MgZnSe2 [P-4m2], La on Zn's site, an ordered alloy
functional: r2SCAN+rVV10
lanthanum Bader net charge at a total defect charge of +1: 1.85 e